First-principles data

Calculations on the attack of HF in water that breaks the Si-Si bond of SiH₂(OH)-Si(SiH₃)(GeH₃)₂ (a model cluster for SiGe) (extra explicit waters: 3, etchant: 1 M, mechanism: associative) with LC-ωPBE-D3(BJ)/SMD//B3LYP-D4 (remark: this method missed its lab check; in ωB97M-V/SMD it lies below a neighboring minimum, so is no barrier from that side) yield a free energy of the H-transfer transition state TS3 relative to the isolated reactants at 25 °C of 64.7 kJ mol⁻¹. With DLPNO-CCSD(T)/CBS//B3LYP-D4 plus ωB97M-V/SMD solvation, we obtain for the Si-N bond-breaking reaction in wet etching of silicon nitride by aqueous F⁻ (cluster model Si(OH)₃-NH₂) (1 further explicit water, etchant at 1 mol/L, associative path) (remark: this method missed its lab check; in ωB97M-V/SMD it lies below a neighboring minimum, so is no barrier from that side; with so few waters the separated reactants lie too high, so the etchant seems too reactive) a free energy of the H-transfer transition state TS3 relative to the isolated reactants at 25 °C of 2.1 kJ mol⁻¹. With ωB97M-V/SMD//B3LYP-D4, we obtain for the attack of HF in water that breaks the Si-Si bond of SiH₂(OH)-Si(SiH₃)₂GeH₃ (a model cluster for SiGe) (extra explicit waters: 3, etchant: 1 M, mechanism: associative) (remark: this method missed its lab check; in ωB97M-V/SMD it lies below a neighboring minimum, so is no barrier from that side) a free energy of the H-transfer transition state TS3 relative to the isolated reactants at 25 °C of 41.8 kJ mol⁻¹. Calculations on the cleavage of the Si–N bond in the silicon nitride model cluster Si(OH)₃-NH₂ by aqueous OH⁻ in the presence of N(CH₃)₄⁺ (microsolvated by 3 additional H2O, c(preassociated etchant) = 1 mol/L, associative path) with ωB97M-V/SMD//B3LYP-D4 (remark: this method missed its lab check; in ωB97M-V/SMD it lies below a neighboring minimum, so is no barrier from that side) yield a free energy of the H-transfer transition state TS3 relative to the isolated reactants at 25 °C of -4.7 kJ mol⁻¹ and a ΔG(isolated reactants → Si–N cleavage TS4) at 25 °C of -12.3 kJ mol⁻¹. With r2SCAN-D4/SMD//B3LYP-D4, we obtain for Si–O bond cleavage in SiF₃-OSiH₃ (a cluster model of SiO₂) by HF in aqueous solution (extra explicit waters: 3, etchant: 1 M, mechanism: associative) (remark: this method missed its lab check; in ωB97M-V/SMD it lies below a neighboring minimum, so is no barrier from that side) a free energy of the H-transfer transition state TS3 relative to the isolated reactants at 25 °C of 0.2 kJ mol⁻¹. With DLPNO-CCSD(T)/CBS//B3LYP-D4 plus ωB97M-V/SMD solvation, we obtain for the wet-etch step in which aqueous HF₂⁻ cleaves the Si-Si bond of SiH₂-SiH₂ in the SiH₂(SiH₂)₃ ring representing amorphous silicon (extra explicit waters: 3, etchant: 1 M, mechanism: associative) (remark: this method missed its lab check; no saddle was found, so a constrained structure stands in for it) a free energy of TS3 with respect to the isolated reactants at 25 °C for Si–F bond formation with 2 hydrogen transfers of 47.8 kJ mol⁻¹. Calculations on the aqueous cleavage of the Ga-P bond of Ga(OH)2(H2O)-PH2 (a cluster model of GaP) by HBr (3 further explicit waters, etchant at 1 mol/L, its parts already together, a path on which the metal first binds the new group) with r2SCAN-D4/SMD//B3LYP-D4 (remark: this method missed its lab check; in ωB97M-V/SMD it lies below a neighboring minimum, so is no barrier from that side; includes the metal's uptake of water; the metal may hold too few waters) yield a ΔG(separated reactants → Ga-P cleavage TS3) at 25 °C of -28.6 kJ mol⁻¹. With ωB97M-V/SMD//B3LYP-D4, we obtain for the aqueous cleavage of the Si-N bond of Si(SiH3)(NH2)2-NHSiH3 (a cluster model of silicon-rich nitride) by water (associative mechanism, in pure water, 3 extra water molecules treated explicitly) (remark: this method missed its lab check; in ωB97M-V/SMD it lies below a neighboring minimum, so is no barrier from that side) a free energy of the H-transfer transition state TS3 relative to the isolated reactants at 25 °C of 27.7 kJ mol⁻¹. Calculations on the aqueous cleavage of the Hf-O bond of Hf(OH)3-OTi(OH)3 (a cluster model of doped or mixed HfO2) by HF with H3O⁺ (microsolvated by 3 additional H2O, c(preassociated etchant) = 1 mol/L, entering ligand first adds to the metal center) with PBE0-D3(BJ)/SMD//B3LYP-D4 (remark: this method missed its lab check; no saddle was found, so a constrained structure stands in for it; includes the metal's uptake of water; the metal may hold too few waters; forms with a further bridge, which can be much lower, were left out) yield a ΔG(separated reactants → Hf-O cleavage TS3) at 25 °C of -50.4 kJ mol⁻¹. With DLPNO-CCSD(T)/CBS//B3LYP-D4 plus ωB97M-V/SMD solvation, we obtain for Si–Si bond breaking by F⁻ attack on Si(SiH₃)₂(OH)-SiH₃ in water (cluster model for Si) (extra explicit waters: 2, etchant: 1 M, mechanism: associative) (remark: this method missed its lab check; in ωB97M-V/SMD it lies below a neighboring minimum, so is no barrier from that side) a free energy of the H-transfer transition state TS3 relative to the isolated reactants at 25 °C of 42.4 kJ mol⁻¹. Calculations on the aqueous cleavage of the Si-N bond of Si(OSi(OH)3)(OH)2-NHSiH3 (a cluster model of nitride with silica on it) by OH⁻ (3 further explicit waters, etchant at 1 mol/L, associative path) with LC-ωPBE-D3(BJ)/SMD//B3LYP-D4 (remark: this method missed its lab check; in ωB97M-V/SMD it lies below a neighboring minimum, so is no barrier from that side) yield a ΔG(separated reactants → Si-N cleavage TS3) at 25 °C of 8.3 kJ mol⁻¹. With ωB97M-V/SMD//B3LYP-D4, we obtain for Ge–O bond cleavage in Ge(OH)₂F-OSiH₃ (a cluster model of SiGe oxide) by aqueous HF₂⁻ (extra explicit waters: 3, etchant: 1 M, mechanism: associative) (remark: this method missed its lab check; in ωB97M-V/SMD it lies below a neighboring minimum, so is no barrier from that side) a free energy of the H-transfer transition state TS3 relative to the isolated reactants at 25 °C of -7.9 kJ mol⁻¹. Calculations on the wet-etch step in which aqueous HF₂⁻ cleaves the Si-Si bond of SiH₂-SiH₂ in the SiH₂(SiH₂)₄ ring representing amorphous silicon (extra explicit waters: 3, etchant: 1 M, mechanism: associative) with r2SCAN-D4/SMD//B3LYP-D4 (remark: this method missed its lab check; no saddle was found, so a constrained structure stands in for it) yield a free energy of TS3 with respect to the isolated reactants at 25 °C for Si–F bond formation with 2 hydrogen transfers of 81.5 kJ mol⁻¹. With r2SCAN-D4/SMD//B3LYP-D4, we obtain for the aqueous-phase attack of the OH⁻ ion that cleaves the Si–N bond of Si(NH₂)₂F-NH₂ (a cluster representing silicon nitride) (extra explicit waters: 3, etchant: 1 M, mechanism: associative) (remark: this method missed its lab check; in ωB97M-V/SMD it lies below a neighboring minimum, so is no barrier from that side) a free energy of the H-transfer transition state TS3 relative to the isolated reactants at 25 °C of -16.6 kJ mol⁻¹ and a ΔG(isolated reactants → Si–N cleavage TS4) at 25 °C of -12.6 kJ mol⁻¹. With r2SCAN-D4/SMD//B3LYP-D4, we obtain for aqueous-phase scission of the silicon–tin bond in SiH₃-SnH₃ (a molecular model for SiGeSn) by the HF₂⁻ ion (extra explicit waters: 3, etchant: 1 M, mechanism: associative) (remark: this method missed its lab check; in ωB97M-V/SMD it lies below a neighboring minimum, so is no barrier from that side) a third transition-state free energy at 25 °C for silicon–fluorine bond formation with hydrogen transfer, referenced to infinitely separated reactants of 31.0 kJ mol⁻¹. With r2SCAN-D4/SMD//B3LYP-D4, we obtain for the aqueous cleavage of the Si-N bond of Si(OH)3-NHSiH3 (a cluster model of silicon nitride) by OH⁻ with N(CH3)4⁺ (3 further explicit waters, etchant at 1 mol/L, its parts already together, associative path) (remark: this method missed its lab check; in ωB97M-V/SMD it lies below a neighboring minimum, so is no barrier from that side) a G(TS3, Si-N breaking + H transfer) − G(separated reactants) at 25 °C of 22.0 kJ mol⁻¹. Calculations on the aqueous cleavage of the Si-Ge bond of Si(GeH3)F2-GeH3 (a cluster model of SiGe) by HF (3 further explicit waters, etchant at 1 mol/L, associative path) with ωB97M-V/C-PCM//B3LYP-D4 (remark: this method missed its lab check; in ωB97M-V/SMD it lies below a neighboring minimum, so is no barrier from that side) yield a free energy at 25 °C of the third activated complex (2 hydrogen transfers) with the separated reactants taken as zero of 61.6 kJ mol⁻¹. With ωB97M-V/SMD//B3LYP-D4, we obtain for aqueous-phase scission of the yttrium–oxygen bond in Y(OH)F(H₂O)-OY(OH)₂(H₂O) (a molecular model for Y₂O₃) by the HF₂⁻ ion (3 additional explicit waters, etchant concentration 1 mol/L, via initial coordination of the entering group to the metal) (remark: this method missed its lab check; no saddle was found, so a constrained structure stands in for it; includes the metal's uptake of water; the metal may hold too few waters; forms with a further bridge, which can be much lower, were left out) a ΔG(separated reactants → Y-O cleavage TS3) at 25 °C of -86.8 kJ mol⁻¹. With LC-ωPBE-D3(BJ)/SMD//B3LYP-D4, we obtain for Si–Si bond breaking by F⁻ attack on SiH(SiH₃)(OH)-SiH₃ in water (cluster model for Si) (extra explicit waters: 3, etchant: 1 M, mechanism: associative) (remark: this method missed its lab check; in ωB97M-V/SMD it lies below a neighboring minimum, so is no barrier from that side) a free energy of the H-transfer transition state TS3 relative to the isolated reactants at 25 °C of 65.9 kJ mol⁻¹. Calculations on the aqueous cleavage of the Si-O bond of Si(OSiH3)2(CH3)-OSiH3 (a cluster model of a low-k organosilicate) by HF with acetic acid (3 further explicit waters, etchant at 1 mol/L, its parts already together, associative path) with ωB97M-V/SMD//B3LYP-D4 (remark: this method missed its lab check; in ωB97M-V/SMD it lies below a neighboring minimum, so is no barrier from that side) yield a ΔG(separated reactants → Si-O cleavage TS3) at 25 °C of 46.6 kJ mol⁻¹. Calculations on the wet-etch step in which aqueous HF₂⁻ and NH₄⁺ together break the Si-Ge bond of the SiGe model SiH₂(GeH₃)-GeH₃ (microsolvated by 3 additional H2O, c(preassociated etchant) = 1 mol/L, associative path) with r2SCAN-D4/SMD//B3LYP-D4 (remark: this method missed its lab check; no saddle was found, so a constrained structure stands in for it) yield a third transition-state free energy at 25 °C for silicon–fluorine bond formation with hydrogen transfer, referenced to infinitely separated reactants of 86.7 kJ mol⁻¹. With PBE0-D3(BJ)/SMD//B3LYP-D4, we obtain for F⁻-mediated Si–Si scission of Si(GeH₃)(SiH₃)(OH)-SiH₃ (a cluster representing SiGe) in aqueous medium (extra explicit waters: 3, etchant: 1 M, mechanism: associative) (remark: this method missed its lab check; in ωB97M-V/SMD it lies below a neighboring minimum, so is no barrier from that side) a free energy of the H-transfer transition state TS3 relative to the isolated reactants at 25 °C of 55.1 kJ mol⁻¹. With LC-ωPBE-D3(BJ)/SMD//B3LYP-D4, we obtain for In–Sb bond cleavage in InCl₂(H₂O)-SbH₂ (a cluster model of InSb) by HF in aqueous solution (3 additional explicit waters, etchant concentration 1 mol/L, via initial coordination of the entering group to the metal) (remark: this method missed its lab check; the vibrations don't confirm a saddle; includes the metal's uptake of water; the metal may hold too few waters) a ΔG(separated reactants → In-Sb cleavage TS3) at 25 °C of 42.8 kJ mol⁻¹. Calculations on the aqueous-phase reaction of OH⁻ and N(CH₃)₄⁺ with the silicon cluster model SiH₂(SiH₃)-SiH₃ that breaks the Si–Si bond (microsolvated by 3 additional H2O, c(preassociated etchant) = 1 mol/L, associative path) with LC-ωPBE-D3(BJ)/SMD//B3LYP-D4 (remark: this method missed its lab check; in ωB97M-V/SMD it lies below a neighboring minimum, so is no barrier from that side) yield a free energy of the H-transfer transition state TS3 relative to the isolated reactants at 25 °C of 41.5 kJ mol⁻¹. Calculations on the aqueous cleavage of the Si-As bond of Si(OH)3-AsH2 (a cluster model of arsenic-doped silicon) by HF (extra explicit waters: 3, etchant: 1 M, mechanism: associative) with ωB97M-V/SMD//B3LYP-D4 (remark: this method missed its lab check; in ωB97M-V/SMD it lies below a neighboring minimum, so is no barrier from that side) yield a free energy at 25 °C of the third activated complex (2 hydrogen transfers) with the separated reactants taken as zero of 30.0 kJ mol⁻¹. With PBE0-D3(BJ)/SMD//B3LYP-D4, we obtain for the aqueous cleavage of the Si-N bond of Si(NH2)3-NH2 (a cluster model of silicon nitride) by H3PO4 (3 further explicit waters, etchant at 1 mol/L, associative path) (remark: this method missed its lab check) a free-energy change at 25 °C on going from the isolated reactants to the third transition state (formation of the Si-O bond) of -46.6 kJ mol⁻¹, a G_rel of the 4th intermediate (adduct, 25 °C, separated reactants as reference) of -83.4 kJ mol⁻¹, a ΔG(isolated reactants → Si–N cleavage TS4) at 25 °C of -49.1 kJ mol⁻¹ and a relative Gibbs energy of the post-reaction complex (25 °C, separated reactants as zero) of -92.5 kJ mol⁻¹. Calculations on the aqueous cleavage of the Si-Si bond of SiH(OH)-SiH2 in the ring SiH(OH)(SiH2)3 (a cluster model of amorphous silicon) by HF (3 further explicit waters, etchant at 1 mol/L, associative path) with ωB97M-V/SMD//B3LYP-D4 (remark: this method missed its lab check; in ωB97M-V/SMD it lies below a neighboring minimum, so is no barrier from that side) yield a free energy of the H-transfer transition state TS3 relative to the isolated reactants at 25 °C of 12.8 kJ mol⁻¹. Calculations on the aqueous-phase attack of the OH⁻ ion that cleaves the Si–N bond of Si(OH)₃-NH₂ (a cluster representing silicon nitride) (extra explicit waters: 4, etchant: 1 M, mechanism: associative) with ωB97M-V/C-PCM//B3LYP-D4 (remark: this method missed its lab check; in ωB97M-V/SMD it lies below a neighboring minimum, so is no barrier from that side) yield a free energy of the H-transfer transition state TS3 relative to the isolated reactants at 25 °C of 3.3 kJ mol⁻¹. With LC-ωPBE-D3(BJ)/SMD//B3LYP-D4, we obtain for the attack of H₃PO₄ on Si(OH)₃-OSn(OH)₃ (a cluster representing tin silicate) that breaks the Si–O bond in water (extra explicit waters: 3, etchant: 1 M, mechanism: associative) (remark: this method missed its lab check; in ωB97M-V/SMD it lies below a neighboring minimum, so is no barrier from that side; includes the metal's uptake of water; the metal may hold too few waters; forms with a further bridge, which can be much lower, were left out) a free energy of the H-transfer transition state TS3 relative to the isolated reactants at 25 °C of 3.6 kJ mol⁻¹, a ΔG_TS4 relative to the sum of the isolated reactants (H transfer, T = 25 °C) of 4.2 kJ mol⁻¹ and a ΔG(TS5, Si-O breaking) at 25 °C relative to separated reactants of 5.0 kJ mol⁻¹. Calculations on the aqueous cleavage of the Si-N bond of Si(NHSiH3)2F-NHSiH3 (a cluster model of silicon nitride) by NH2OH (by its O) (extra explicit waters: 3, etchant: 1 M, mechanism: associative) with LC-ωPBE-D3(BJ)/SMD//B3LYP-D4 (remark: this method missed its lab check) yield a ΔG(separated reactants → Si-N cleavage TS3) at 25 °C of 43.2 kJ mol⁻¹ and a relative Gibbs energy of the post-reaction complex (25 °C, separated reactants as zero) of -0.5 kJ mol⁻¹. With ωB97M-V/SMD//B3LYP-D4, we obtain for Ge–Si bond oxidation in GeH(OH)₂-SiH₃ (SiGe cluster model) by aqueous H₂O₂ (with 3 extra water molecules treated explicitly, 1 mol L⁻¹ etchant, oxidation via a multistep mechanism) (remark: this method missed its lab check; no saddle was found, so a constrained structure stands in for it) a free-energy change at 25 °C on going from the isolated reactants to the third transition state (formation of the Si-O bond) of 38.0 kJ mol⁻¹. Calculations on the wet-etch step in which aqueous HF₂⁻ and NH₄⁺ together break the Zr-O bond of the ZrO₂ model Zr(OH)₃-OZr(OH)₃ (microsolvated by 3 additional H2O, c(preassociated etchant) = 1 mol/L, entering ligand first adds to the metal center) with LC-ωPBE-D3(BJ)/SMD//B3LYP-D4 (remark: this method missed its lab check; in ωB97M-V/SMD it lies below a neighboring minimum, so is no barrier from that side; includes the metal's uptake of water; the metal may hold too few waters; forms with a further bridge, which can be much lower, were left out) yield a free-energy change at 25 °C on going from the isolated reactants to the third transition state (formation of the Zr-F bond) of -87.3 kJ mol⁻¹ and a ΔG(isolated reactants → Zr–O cleavage TS4) at 25 °C of -104.9 kJ mol⁻¹.